DFT results

bare Ru(0001), reaction HfCp(NMe2)3 → C11H22HfN3* + H* (by C-H scission; HfCp(NMe2)3 = (cyclopentadienyl)tris(dimethylamido)hafnium) at a full inhibitor layer of (dimethylamino)trimethylsilane (bound by SiMe3(NMe2) → SiC5H14N* + ½ H2; 1.9 per nm²), less one molecule per cell,, 1.57 nm² cell, gas at 10 Pa
functional: transition-state theory on r2SCAN+rVV10
remark: not checked against measurements; with estimated vibrations
Arrhenius activation energy of the reaction from the adsorbed state at 250 °C: 0.43 eV
log10 of the prefactor of the reaction from the adsorbed state in s⁻¹ at 250 °C: 13.1
log10 k$_{fwd}$ (k$_{fwd}$ in s⁻¹, adsorbed reactant) at 250 °C: 8.9
log10 of the backward rate constant (s⁻¹) at 250 °C: 3.8
log10 γ (γ = reaction probability per collision) at 250 °C: 0.0